crystal  symmetry  functional  remark  result
Pb₂ZrTiO₆(100) (I4mm) [perovskite (110)]/CdSiAs₂(110) (I4̄2d) junction  -  r²SCAN+rVV10  -  work per unit area to separate the interface into two free surfaces 1.03 J/m^2; shortest film–substrate distance 1.65 Å; interface dipole (ID) -1.70 eV
SrBi₂Ta₂O₉(100) (Cmc2₁)/BaTiO₃(100) (Amm2) heterointerface  -  r²SCAN+rVV10 with HSE06 band edges  -  VBO (SrBi₂Ta₂O₉ relative to BaTiO₃) 0.477 eV; CBO (SrBi₂Ta₂O₉ relative to BaTiO₃) 0.698 eV
Sc₂S₃(001) (Fddd)/GeO₂(100) (P4₂/mnm) junction  -  r²SCAN+rVV10  -  work per unit area to separate the interface into two free surfaces 0.457 J/m^2; shortest film–substrate distance 2.17 Å; interface dipole (ID) -0.679 eV
La₂O₃(011̄1) (P3̄m1)/MgSiN₂(010) (Pna2₁) heterointerface  -  r²SCAN+rVV10 with HSE06 band edges  -  VBO (La₂O₃ relative to MgSiN₂) -0.680 eV; CBO (La₂O₃ relative to MgSiN₂) -0.994 eV
ML InSe contacted by Pb(110)  -  r²SCAN+rVV10  -  Wad (unrelaxed) 0.357 J/m^2; interface distance d 2.98 Å; contact work function 3.76 eV; vacuum level shift on adding the 2D layer 0.472 eV
P4mm BaTiO3(110) on F-43m GaAs(110)  -  r²SCAN+rVV10  -  work per unit area to separate the interface into two free surfaces 1.16 J/m^2; shortest film–substrate distance 1.95 Å; interface dipole (ID) -1.54 eV
Ti₂Sn₃  Cmce  r²SCAN  -  shear modulus 52 GPa; modulus of elasticity 132 GPa
Pm-3m CsPbF3(100) on Pm-3m BaSnO3(100), fit 2  -  r²SCAN+rVV10 with HSE06 band edges  -  VBO (CsPbF₃ relative to BaSnO₃) 0.909 eV; CBO (CsPbF₃ relative to BaSnO₃) 1.09 eV
Mo0.25W0.75Te2 on ZrS2  -  r²SCAN+rVV10  unreliable, as it has next to no gap  binding energy between the layers 15.9 meV/Å^2; interlayer separation 3.59 Å; interfacial dipole shift -0.298 eV
Cu₂CdGeTe₄(001) (I4̄2m)/Cu₂CdSiTe₄(001) (I4̄2m) junction  -  r²SCAN+rVV10  -  work per unit area to separate the interface into two free surfaces 0.904 J/m^2; shortest film–substrate distance 2.55 Å; interface dipole (ID) 0.131 eV
BAs(110) (F4̄3m)/BeS(110) (F4̄3m) heterointerface  -  r²SCAN+rVV10 with HSE06 band edges  -  VBO (BAs relative to BeS) 2.56 eV; CBO (BAs relative to BeS) 0.239 eV
film of Ag(001) on SrF₂(111)  -  r²SCAN+rVV10  this method failed a lab check: a work of adhesion's change between two substrates  reversible work per unit area to separate the interface into two free surfaces 0.430 J/m^2; work of adhesion (capped at twice the metal surface energy) 0.431 J/m^2; contact angle θ 132 degrees
RhGe contact on InAlP₂(001)  -  r²SCAN  -  interfacial energy 0.797 J/m^2
SrPd₅(0001) (P6/mmm)/SiGe(110) (F4̄3m)  -  r²SCAN+rVV10 with HSE06 band edges  this method failed a lab check: a barrier's change between two metals on one substrate  Schottky barrier Φn 0.842 eV; Schottky barrier Φp 0.166 eV
Cmcm CsCuO(110) on P63/mmc InGaO3(0001)  -  r²SCAN+rVV10 with HSE06 band edges  -  VBO (CsCuO relative to InGaO₃) 3.20 eV; CBO (CsCuO relative to InGaO₃) 2.09 eV
amorphous HfO₂ covered by TcTi  -  r²SCAN  a learned potential made the glass; this method failed a lab check: effective work function on HfO₂  effective work function 3.85 eV